triclinic C12H12Cl4N2O2Pu in No. 2 | r2SCAN+rVV10 | mean Bader charge (N) -1.35 e | mean Bader charge (H) 0.20 e | mean Bader charge (Pu) 2.58 e | mean Bader charge (C) 0.17 e | mean Bader charge (O) -0.79 e | mean Bader charge (Cl) -0.68 e
monoclinic UGaBr5 in No. 15 | r2SCAN+U shifted to the HSE06 gap | refractive index at 589 nm (at 10° from c) 1.93 | refractive index at 589 nm (along b) 2.04 | refractive index at 589 nm (nearly perpendicular to the bc plane) 2.10
monoclinic SnRbGeCl5 in No. 15 | r2SCAN+rVV10 | formation energy -1.3 eV per atom
tetragonal Mg2CaGe in No. 129 | DFT-r2SCAN | resistivity times mean free path along worst axis 441 ×10⁻¹⁶ Ω m²
trigonal Ag2PtY3 in No. 164 | DFT-r2SCAN | bulk modulus 87 GPa
monoclinic ordered NaAlSe1.5S0.5 in No. 5 | r2SCAN+rVV10 | mean Bader charge (Na) 0.86 e | mean Bader charge (Al) 2.27 e | mean Bader charge (Se) -1.55 e | mean Bader charge (S) -1.61 e
orthorhombic ZnNbTa in No. 65 | DFT-r2SCAN | electrons per atom (filled shells, Ta 5d) 4.2 | band centre from the Fermi level (filled shells, Ta 5d) -1.96 eV | electrons per atom (filled shells, Nb 4d) 4.6 | band centre from the Fermi level (filled shells, Nb 4d) -1.90 eV | electrons per atom (filled shells, Zn 3d) 9.9 | band centre from the Fermi level (filled shells, Zn 3d) -7.22 eV
Sc5MgZr4 in P4/mmm | DFT-r2SCAN | net magnetic moment 0.0 μB per atom